We ran DFT-r2SCAN on a Ga substitutional (GaTa) in Ta (Im3̄m) and found that its QTAIM atomic charge q(Ga) is -0.77 e, its local magnetic moment on Ga is 0 μ_B, its trace of the relaxation volume tensor is -2.6 Å^3 and its nearest Ga–Ta separation is 2.88 Å. When Zr in place of one Si atom 0.4 Å below the Si-terminated TaSi2(10-12) surface is calculated with BEEF-vdW on rescaled rev-vdW-DF2 geometries (remark: the same calculation in rev-vdW-DF2 missed its lab check on pure metals), the ΔE_sub (Zr from Zr(s), Si to Si(s)) is 0.55 eV and the E_seg (vs. equivalent site 4.2 Å deep, negative when this site is preferred) is -1.28 eV. We ran HISS on the Si_2O≡Si• center near the interface in model 2 of HfO₂/SiO₂ on Si(001) (0.5 Å into the Si from interface 1, the upper (001) face of Si against SiO2, total charge 0, reaction: Si• + H2O → Si-OH + H) (remark: one path at one site in one model; the released atom ends up bonded, not free; not checked against measurements) and found that its ETS − EIS is 0.55 eV, its Ea,rev is 2.33 eV and its EFS − EIS is -1.77 eV. We ran DD-RSH-CAM on an As-for-Ga substitution (AsGa) in ordered Ga₀.₂₅Al₀.₇₅P (P4̄3m) (atomically ordered alloy) and found that its shortest As–P separation, defect charge +2 is 2.34 Å, its displacement of As from the lattice site in charge state +2 is 0.01 Å, its shortest As–P separation, defect charge 0 is 2.48 Å and its displacement of As from the lattice site in charge state 0 is 0.01 Å.